Simulation summary

With r2SCAN meta-GGA, we obtain for an In atom (bonded to 5 O and 1 H; to 6 O without the defect; 2.19 Å from the defect) at an O vacancy holding one H (charge -1; as H on metal; the missing O was bonded to 2 In and 1 Ga; nearest metals Ga at 1.8 Å, In at 2.2 Å, In at 2.5 Å, Ga at 3.2 Å and In at 3.5 Å) in low-density amorphous InGaZnO₄ (5.24 g/cm³) (remark: such values missed their lab check, which had only other elements; a learned potential made the glass; metals trap two of the electrons, and in HSE06 such forms are almost never as stable as charge +1; includes a lasting rearrangement of the glass) a ¹¹⁵In quadrupole coupling C_Q (eQV_zz/h) of -164 MHz and an EFG asymmetry parameter η of 0.62.